Computed values

## a shorted capacitor of polar (Pca21) Hf0.5Zr0.5O2 (001) between Ti-ended TiN(111) electrodes, 8 cation planes thick, ordered alloy, rock-salt TiN strained to fit the film, single domain, polarization counted from cubic fluorite, with Ge in place of all the outermost cations at its top interface, polarized toward the top interface, at the interface that the polarization points away from
r2SCAN+rVV10 results
remark: not checked against measurements; an interface reacted
areal density of Hf(film)–Ti(electrode) contacts: 12.6 per nm²
shortest Hf(film)–Ti(electrode) distance: 2.96 Å
avg. contact length, film Hf to electrode Ti: 3.41 Å